Simulation summary

crystal  system  functional  remark  result
SiH(CH3)3* on Br-precovered Mo(110), 5.3 Br nm⁻²  1.12 nm² cell  RPBE//rev-vdW-DF2  the same calculation in rev-vdW-DF2 missed its lab check on clean surfaces; the layer rearranges into a higher form than its reference, and a lower one may exist  energy of adsorption (negative = exothermic) 0.75 eV
amorphous oxide of In and Ga in the atomic ratio 1:2  O atom (bonded to 2 In and 1 Ga; 2.39 Å from the defect) at interstitial H (charge -1; as H on metal; nearest metals Ga at 1.5 Å, Ga at 1.9 Å, Ga at 2.8 Å, In at 3.0 Å and Ga at 3.1 Å)  r²SCAN  such values missed their lab check; a learned potential made the glass; usually not the lowest form at this charge  ¹⁷O QCC (C_Q) 5.32 MHz; EFG tensor asymmetry 0.46
monoclinic hafnia  La–Cu defect pair (La_Hf–Cu_i), net spin 0 μB at charge +2 and 1 μB at charge +1, in a metastable form at charge +1  DD-r2SCAN  the host also self-traps holes; such barriers missed their lab check, and real ones can be far lower  E_b,p (classical, CC diagram, q = +1 before capture) 0.01 eV; Marcus-theory energy barrier to hole capture, initial charge +1 0.01 eV
N replacing O near the interface of SiO2 on the polar GaN surfaces  2.3 Å into the amorphous SiO2 from interface 1, the Ga face, (0001), of GaN against SiO2, at a site bonded to 2 Si  HSE06  one site in one model; this method missed its lab check  isotropic N-14 hyperfine coupling constant of the atom with the largest spin density, charge state 0 24.4 MHz